Simulation summary

At the HSE06+D3(BJ) level, ZrSn2Se6 in R-3 (remark: doubtful) shows a calculated smallest direct gap of 1.016 eV.

According to r2SCAN+D3(BJ), ordered AlP$_{0.6}$Sb$_{0.4}$ in R3m (-4.5% equibiaxial strain in (10-10), other strain components zero) has a calculated band gap of 0.0 eV.

According to DFT-r2SCAN, BSiPN$_4$ in R3 (+4.5% biaxial strain parallel to (10-10)) has a volume of 13 Å³/atom.

According to G0W0+BSE, BaHfSb$_2$O$_8$ in C2/m has a binding energy of the lowest direct exciton of 1.282 eV, an energy of the lowest bright exciton of 3.822 eV and a refractive index at 589 nm with excitons of 1.854.

According to r2SCANh+SOC, TiAs$_2$S$_6$ in R3 has a calculated smallest direct gap of 2.217 eV.

According to DFT (LDA), LaYSc$_2$Ge$_2$O$_{10}$ in C2 has a volume of 12 Å³/atom.

According to r2SCAN+D4, Ag$_3$InGa$_2$O$_6$ in C2/m has a formation energy of -1.4 eV/atom.

According to DFT-r2SCAN, w-boron nitride in P6$_3$mc (under +2.25% shear between [11-20] and [1-100]) has a lowest optical phonon at the zone centre (negative if imaginary) of 486.2 cm⁻¹.

At the SevenNet-l3i5 (machine-learned potential) level, TiCoSi in P4/nmm (under 15 GPa pressure) shows a volume of 12 Å³/atom.

According to DFT-PBEsol, In5P4Sb in I-4m2 (-3% biaxial strain in the (001) plane) has an energy relative to the unstrained cell of 13.14 meV/atom and a mean in-plane stress, positive in tension of -2.664 GPa.

At the rVV10 level, TiPt$_2$Se$_4$Te$_2$ in P-3m1 (under uniaxial strain of +1% in the [11-20] direction) shows a volume of 24 Å³/atom.

At the DFT-HSE06 level, LiBeAs in P6$_3$mc shows a calculated smallest direct gap of 2.489 eV.

At the PET-OMat-S (machine-learned potential) level, CuGa$_3$Sb$_2$Se$_2$ in P-4m2 shows a shear modulus (Hill average) of 26.30 GPa, a Young's modulus (Hill average) of 67.16 GPa, an elastic constant C11 of 95.22 GPa, an elastic constant C12 of 20.25 GPa, an elastic constant C13 of 38.30 GPa and an elastic constant C33 of 68.03 GPa.

According to optB88-vdW, Ca$_6$HfS$_8$ in Fm-3m has a formation energy of -2.3 eV/atom.

According to rev-vdW-DF2, ZrCu$_4$Al in F-43m has a calculated band gap of 0.0 eV.

At the PET-OMat-S (machine-learned potential) level, Ta4WCr in P4/mmm (remark: without LO-TO splitting) shows a highest zone-center phonon frequency of 237 cm-1.

At the HISS level, MgTi$_2$Cr in P4/mmm shows a lowest optical phonon at the zone centre (negative if imaginary) of 135.2 cm⁻¹.

According to rVV10, HfTi2S6 in P-31m (-1.5% biaxial strain in the (0001) plane, other dimensions held) has a lowest optical phonon at the zone centre (negative if imaginary) of 63.94 cm⁻¹.

According to rVV10, VTeCl in C2/m has a volume of 23 Å³/atom.

At the MACE-MPA-0 (machine-learned potential) level, Ba$_2$GaO$_3$Cl in P4/nmm shows a bulk modulus of 63 GPa.

According to PET-OMAD-S (machine-learned potential), Cd$_2$HgZnTe$_4$ in P3m1 has a shear modulus (Hill average) of 14.42 GPa, a Young's modulus (Hill average) of 38.80 GPa, an elastic constant C11 of 60.41 GPa, an elastic constant C12 of 34.61 GPa, an elastic constant C13 of 27.44 GPa and an elastic constant C33 of 76.61 GPa.

At the DFT-PBEsol level, NaLiScMnSe$_4$ in P2/m shows an energy of mixing from Li2ScMnSe4 and Na2ScMnSe4 in the P2/m structure of 22.91 meV/atom, a Poisson's ratio (Hill average) of 0.280, a longitudinal speed of sound in a polycrystal of 4.238 km/s, a transverse speed of sound in a polycrystal of 2.342 km/s and an elastic Debye temperature of 283.8 K.

According to HSE06+D3, PH2F3 in Cmcm (at 0.5 GPa) has a volume of 11 Å³/atom.

According to GLLB-SC, PdP$_2$O$_6$ in Pmna has a calculated smallest direct gap of 3.544 eV.

At the DFT-PBEsol level, orthorhombic tungstia in Pbcn (under uniaxial strain of -1% in the [100] direction) shows an energy relative to the unstrained cell of 0.169 meV/atom and a uniaxial stress, positive in tension of 0.681 GPa.

According to rSCAN, Pb$_3$Ge$_5$ in R3m (remark: doubtful: it includes the strain energy of another functional's geometry) has a formation energy of 0.2 eV/atom.

According to DFT-r2SCAN, magnetite (triiron tetraoxide) in Fd-3m (under uniaxial strain of +3% in the [001] direction) has a calculated band gap of 0.0 eV.

According to DFT-r2SCAN, Ca$_2$MgNSb in P4/mmm has a lattice constant a of 4.897 Å, a lattice constant c of 4.311 Å, a density of 3.860 g/cm³ and a mean distance to the nearest neighbour of 2.494 Å.

At the DFT-r2SCAN level, AgTaCl6 in R-3 (remark: without LO-TO splitting) shows a highest zone-center phonon frequency of 377 cm-1.

According to DFT-r2SCAN, beta1-Cu3Al in Fm-3m has a formation energy of -0.2 eV/atom. Experimentally, Cu3Al (phase not stated) has a formation enthalpy of -16.8 kcal/mol (298 K).

At the DFT-PBEsol level, HfZrMo2 in Fm-3m (remark: doubtful) shows a phonon-limited resistivity at 300 K of 32 μΩ cm.

At the PET-OMat-S (machine-learned potential) level, MoZn$_8$ in I4/mmm shows an elastic constant C11 of 148.5 GPa, an elastic constant C12 of 65.37 GPa, an elastic constant C13 of 74.80 GPa, an elastic constant C33 of 128.9 GPa and an elastic constant C44 of 47.26 GPa.